First-principles data

formula & symmetry & functional & rigidity modulus [GPa] & Young's modulus (Y) [GPa] & experiment \\
\hline
Ti3Pr2O8Cl2 & Pbcn & r²SCAN & 49 & 125 & - \\
BiBaSbO6 & P312 & r²SCAN & 37 & 97 & - \\
VNiRbO4 & R-3 & r²SCAN+U & 24 & 64 & - \\
Co4(HPO2Cl)(H2PO2)3Cl4·4H2O & P1 & r²SCAN+U+rVV10 & 10 & 25 & - \\
Mo5Al22 & Fdd2 & r²SCAN & 98 & 236 & - \\
niobium digermanide & Pnma & LDA & 92 & 230 & - \\
Al2Cr3O12 & P21/c & r²SCAN & 43 & 93 & - \\
AlTc2Ti & Fm-3m & r²SCAN & 64 & 175 & - \\
V3Te3I & P3m1 & r²SCAN+D4 & 18 & 45 & - \\
TiIr & Cmcm & r²SCAN & 90 & 238 & - \\
fluorite-type manganous fluoride & - & r²SCAN+U & 37 & 101 & MnF2 (rutile, P42/mnm): shear modulus = 31.65 GPa (300 K, Hill average of single-crystal constants, pulse ultrasonic) \\
Au3BiO6 & R3m & r²SCAN & 13 & 35 & - \\
BaSnAs2 & C2/c & r²SCAN & 19 & 49 & - \\
BiYSr3Se3 & I-43m & r²SCAN & 31 & 76 & - \\
Sn2SrSe5 & Pbam & r²SCAN+rVV10 & 10 & 28 & - \\
InBe2AgTe4 & I-4 & r²SCAN+rVV10 & 25 & 64 & - \\
BaSb2P & C2/m & r²SCAN+rVV10 & 20 & 50 & - \\
AlMg2LiTe4 & I-42m & r²SCAN+rVV10 & 14 & 36 & - \\
Co4Hf3Si4 & Immm & r²SCAN & 123 & 304 & - \\
Hf6N5 & C2/m & r²SCAN & 136 & 344 & - \\
ZnCu2SiTe4 & Pc & r²SCAN & 28 & 72 & - \\
SrBaNa2K2O4 & P-3m1 & r²SCAN & 22 & 56 & - \\
Pd2La & Pnma & r²SCAN & 21 & 58 & - \\
GdDy3Ni4 & Pm & r²SCAN & 20 & 56 & - \\